Computed values

DFT (r2SCAN) run on PtRu3Al4 (space group P4/mmm) finished: mean atomic volume = 13.5 Å³/atom
HSEsol+SOC run on intermetallic Ir₃RhSn₂ (space group Pmn2₁, #31) (remark: doubtful: it includes the strain energy of another functional's geometry) finished: formation energy referenced to the Pnma phases of Rh₂Sn and Ir₂Sn = 0.975 meV/atom